DFT results

formula, symmetry, system, functional, remark, formation energy E_f [eV]
niobium diselenide (NbSe2), -, "neutral niobium vacancy defect in a sheet, 36-atom cell, Se-rich growth conditions", PET-OMAD-S (machine-learned potential), -, 2.42
MgAgSb, I-4m2, "neutral Mg vacancy, under +1.2% of biaxial strain in the (001) plane, 24-atom cell, from the pure elements", PBEsol, -, 1.00
ordered Ga0.5Al0.5As, "Cm, no. 8", "neutral aluminum-on-gallium antisite defect (site 2 of 4), 32-atom cell, μi = μi(pure element)", PET-MAD-S 1.6 (machine-learned potential), -, -0.35
AuAg3Cu8Sn4, "Cm, no. 8", "neutral gold-on-silver antisite defect (next to 2 Ag, 1 Au, 5 Cu and 4 Sn), 32-atom cell, μi = μi(pure element)", r2SCAN, -, -0.22
TiNbC2, "P4/mmm, no. 123", "neutral carbon vacancy defect (next to 4 Nb and 2 Ti), 32-atom cell, μi = μi(pure element)", vdW-DF2, doubtful: it includes the strain energy of another functional's geometry, 0.45
rhenium nitride tetrachloride (ReNCl4), "I4, no. 79", "neutral rhenium vacancy defect, 24-atom cell, μi = μi(pure element)", SevenNet-0 (machine-learned potential), doubtful: it includes the strain energy of another functional's geometry, 5.84
Ga5AlP4As2, "P3m1, no. 156", "neutral gallium-on-phosphorus antisite defect (site 4 of 4), 36-atom cell, μi = μi(pure element)", PET-OMat-S (machine-learned potential), -, 1.31
WMoS4, P-6m2, "neutral S vacancy (next to 3 W), 24-atom cell, from the pure elements", PBE, doubtful: it includes the strain energy of another functional's geometry, 3.02
theta-aluminium oxide, -, "neutral hydrogen interstitial, 60-atom cell, O-rich growth conditions", AM05, doubtful: it includes the strain energy of another functional's geometry, 2.93
ordered K0.2Na0.8Cl, "Immm, no. 71", "neutral hydrogen interstitial, 30-atom cell, μi = μi(pure element)", PBE, doubtful: it includes the strain energy of another functional's geometry, 2.46
HfNbN2, "Pmma, no. 51", "neutral niobium-on-hafnium antisite defect, 32-atom cell, μi = μi(pure element)", r²SCAN+SOC, doubtful: it includes the strain energy of another functional's geometry, 0.98
BiScSeTe2, -, "neutral selenium-on-tellurium antisite defect (next to 2 Bi and 1 Sc) in a sheet, 20-atom cell, μi = μi(pure element)", revTPSS, doubtful: it includes the strain energy of another functional's geometry, -0.46